First-principles data

compound, case, theory, remark, result
vacancy on the bcc Mo(110) surface, ideal cut, GGA-PBEsol, not checked against measurements, energy of formation relative to the bulk 1.54 eV
CHC(C)O on O-precovered Rh(211) (16.9 O/nm²), 1.07 nm² cell, rev-vdW-DF2, "this method missed its lab check on clean surfaces; the surface itself rearranges; the layer rearranges into a higher form than its reference, and a lower one may exist; an adsorbed state may be short-lived; the layer has a lower arrangement that the search missed; may include a further rebuilding of the surface; the layer is metastable", "E_form (ref. CH4(g), H2O(g), H2(g)) 5.52 eV; adsorption energy penalty vs. the clean surface (positive = weaker binding) 2.07 eV"
"molecular O2 trapped interstitially in an amorphous In/Ga/Zn oxide, In:Ga:Zn = 3:1:2", "at a site beside a void where it rests at charge 0 as a triplet O2 molecule, with O bonded to Zn at 2.45 Å, and O bonded to no metal, Fermi level at the conduction band minimum, against O2 gas", HSE, "a learned potential made the glass; not checked against measurements, and a related check on crystals missed; without dispersion; one site in one model", formation energy of the defect in the 0 charge state 1.20 eV; formation energy of the defect in the -2 charge state 0.70 eV
cyclo-[C(C(CH2)2)CHCHC(CH3)CHCH] on Ru(10-15), -, rev-vdW-DF2, this method missed its lab check, formation energy referenced to gas-phase CH4 and H2 6.22 eV